EAM (force field) predicts that CsCl-type AuMg (+3.6% uniaxial deformation along [001]) has a lowest optical phonon frequency at Γ (imaginary shown as negative) of 250.4 cm^-1. DFT (PBE) gives Al3PAsSb (P3m1) a lowest optical phonon frequency at Γ (imaginary shown as negative) of 55.56 cm^-1. DFT (PBE) predicts that tetragonal ordered AlAs<sub>0.5</sub>Sb<sub>0.5</sub> (P-4m2, tetragonal) (+1% uniaxial deformation along [110]) has a lowest optical phonon frequency at Γ (imaginary shown as negative) of 80.83 cm^-1. GFN1-xTB (tight binding) predicts that a sheet of GeC (+0.8% uniaxial strain along a shortest lattice vector) has a lowest optical phonon frequency at Γ (imaginary shown as negative) of 226.5 cm^-1. PET-MAD-S 1.6 (machine-learned potential) gives tetragonal Y<sub>2</sub>PCl<sub>3</sub> (P4/mmm, tetragonal) a lowest optical phonon frequency at Γ (imaginary shown as negative) of 21.21 cm^-1. DFT (PBEsol) gives tetragonal ordered Ta<sub>0.5</sub>Nb<sub>0.5</sub>Ir (P4/mmm, tetragonal) (+1.6% (001) biaxial strain, out-of-plane dimension fixed) a lowest optical phonon frequency at Γ (imaginary shown as negative) of 85.83 cm^-1. DFT (PBEsol) gives Al4P2AsSb (Pmm2) (+2% uniaxial strain along [010], other dimensions held) a lowest optical phonon frequency at Γ (imaginary shown as negative) of 69.85 cm^-1. PET-OMat-S (machine-learned potential) predicts that Fe4Ni (I4/mmm) has a lowest optical phonon frequency at Γ (imaginary shown as negative) of 155.3 cm^-1. PET-MAD-S 1.6+D3(BJ) (machine-learned potential) predicts that stannite CuZn<sub>2</sub>InSe<sub>4</sub> (at 2 GPa) has a lowest optical phonon frequency at Γ (imaginary shown as negative) of 58.85 cm^-1. DFT (PBE) gives YGaAl2N4 (P3m1) a lowest optical phonon frequency at Γ (imaginary shown as negative) of 68.40 cm^-1, a mean clamped-ion dielectric constant of 5.955 and a directionally averaged long-wavelength refractive index of 2.440. SevenNet-0 (machine-learned potential) gives zinc-blende gallium monoarsenide (+3% (001) biaxial strain, out-of-plane dimension fixed) a lowest optical phonon frequency at Γ (imaginary shown as negative) of 202.0 cm^-1. SevenNet-0 (machine-learned potential) predicts that LiCuCl2 (R-3m) has a lowest optical phonon frequency at Γ (imaginary shown as negative) of 20.05 cm^-1. DFT-LDA gives rhombohedral ordered Sc<sub>0.5</sub>In<sub>0.5</sub>N (R-3m, rhombohedral) a lowest optical phonon frequency at Γ (imaginary shown as negative) of 137.0 cm^-1, a mean clamped-ion dielectric constant of 8.972, a directionally averaged long-wavelength refractive index of 2.995 and a Δn (n<sub>e</sub> − n<sub>o</sub>) of -0.091. DFT (PBEsol) predicts that PbSi5C6 (P3m1) has a lowest optical phonon frequency at Γ (imaginary shown as negative) of 68.26 cm^-1. PET-OMat-S (machine-learned potential) gives hexagonal Co-Zn-Pb compound Co<sub>4</sub>ZnPb (P-6m2, hexagonal) a lowest optical phonon frequency at Γ (imaginary shown as negative) of -90.91 cm^-1. MACE-MPA-0+D3(BJ) (machine-learned potential) predicts that monoclinic SnHgZnTe<sub>3</sub> (tin mercury zinc telluride) (Cm, monoclinic) has a lowest optical phonon frequency at Γ (imaginary shown as negative) of 21.52 cm^-1. PET-OMAD-S (machine-learned potential) gives hexagonal Ti<sub>3</sub>Al<sub>3</sub>C<sub>5</sub> (titanium aluminum carbide) (P6<sub>3</sub>/mmc, hexagonal) a lowest optical phonon frequency at Γ (imaginary shown as negative) of 73.12 cm^-1. PET-MAD-S 1.6 (machine-learned potential) predicts that orthorhombic NbV<sub>3</sub>C<sub>2</sub>N<sub>2</sub> (Pmm2, orthorhombic) has a lowest optical phonon frequency at Γ (imaginary shown as negative) of 228.9 cm^-1. PBE+D3(BJ) predicts that a two-dimensional structure of indium(II) selenide (InSe) has a lowest optical phonon frequency at Γ (imaginary shown as negative) of 35.81 cm^-1. MACE-MPA-0+D3(BJ) (machine-learned potential) gives rhombohedral ScInAl<sub>2</sub>O<sub>6</sub> (scandium indium aluminum oxide) (R3, rhombohedral) a lowest optical phonon frequency at Γ (imaginary shown as negative) of 167.5 cm^-1. MACE-MPA-0 (machine-learned potential) gives Mn6InGaN2 (P4/mmm) a lowest optical phonon frequency at Γ (imaginary shown as negative) of 95.18 cm^-1. SevenNet-0 (machine-learned potential) gives RbNaBeF4 (P63) a lowest optical phonon frequency at Γ (imaginary shown as negative) of 42.96 cm^-1. DFT (PBEsol) predicts that B1 lithium chloride ((110) plane strained biaxially by +2.4%) has a lowest optical phonon frequency at Γ (imaginary shown as negative) of 155.0 cm^-1, a mean clamped-ion dielectric constant of 3.034 and a directionally averaged long-wavelength refractive index of 1.742. When unstrained LiCl (Fm-3m) is measured, the refractive index is 1.662 (at 589 nm, 298 K). When unstrained LiCl (rocksalt, Fm-3m) is measured, the electronic permittivity is 2.7 (long-wavelength electronic). DFT (PBEsol) predicts that stage-1 LiC<sub>6</sub> has a lowest optical phonon frequency at Γ (imaginary shown as negative) of 235.7 cm^-1.